Simulation summary

With the study of doping limits (r2SCAN, against HSE06's band edges), we obtain for GaSiO₃ [I4₁/a, no. 88] an E_F − E_V at the p-type doping limit of 2.58 eV and an n-type doping limit below the conduction band minimum of 1.72 eV.
With the study of doping limits (r2SCAN+rVV10, against HSE06's band edges), we obtain for BiIn3S6 [P21/m] an E_F − E_V at the p-type doping limit of 0.79 eV and an n-type doping limit below the conduction band minimum of 0.41 eV.